arsenic vacancy (V_As) in the vicinity of the Al2O3/In0.5Ga0.5As(110) interface, 5.0 Å into the In0.5Ga0.5As from interface 1, the upper (110) face of In0.5Ga0.5As against Al2O3, at a site bonded to 2 Ga + 2 In / HSE06 (remark: one site in one model; shallow levels aren't counted; includes a wider rearrangement of the stack) / thermodynamically stable charge state for EF at the In0.5Ga0.5As valence band maximum: 1 e / q(EF = E_CBM), In0.5Ga0.5As: -1 e